Computed values

GGA-PBEsol run on trigonal HfMo4Ta [No. 164] finished: N(E) within ~0.2 eV of EF = 0.676 states/eV per atom, arithmetic mean of the Voigt and Reuss shear moduli = 81.67 GPa, VRH Young's modulus = 218.6 GPa, elastic constant C11 = 348.6 GPa, elastic constant C12 = 169.2 GPa, elastic constant C13 = 182.2 GPa